{"compound": "amorphous HfO2 film surface with an areal OH density of 6.7/nm²", "system": "(cyclopentadienyl)tris(dimethylamido)hafnium adsorbed on a full inhibitor layer of benzotriazole (bound by benzotriazole + OH* → C6H4N3* + H2O; 4.2 per nm²), in-plane cell area 1.19 nm²", "method": "transition-state theory on HSE06-D3(BJ)//r²SCAN+rVV10", "remark": "not checked against measurements; one patch of a glass that a learned potential made; with estimated vibrations", "molecular desorption activation energy from the local Arrhenius slope at 250 °C [eV]": 0.84, "log10 of the molecular desorption rate constant in s⁻¹ at 150 °C": 9.0, "log10 of the molecular desorption rate constant in s⁻¹ at 250 °C": 11.0, "log10 of the molecular desorption rate constant in s⁻¹ at 350 °C": 12.3}